Simulation summary

P42/mnm phase of SnO<sub>2</sub> containing 1.7×10²¹ selenium atoms per cm³ in place of 3.12% of its oxygen atoms, periodic array of neutral dopants, at the undoped r2SCAN lattice, site symmetry m, no spin-orbit coupling
functional: LAK on r2SCAN geometries
remark: not checked against measurements; another form is close in energy, and other methods may prefer it
M<sub>rms</sub>·V<sub>cell</sub> for dopant scattering of electrons (q = 0.82 Å⁻¹, states 1.90 eV from E<sub>c</sub>): 41 eV Å³

GaSb (F-43m) with Ge on 3.12% of the Ga sites (5.5×10²⁰ cm⁻³), periodic array of neutral dopants, at the undoped r2SCAN+rVV10 lattice, no spin-orbit coupling
functional: r2SCAN
remark: not checked against measurements
M<sub>rms</sub>·V<sub>cell</sub> for dopant scattering of electrons (q = 0.89 Å⁻¹, states 0.14 eV from E<sub>c</sub>): 130 eV Å³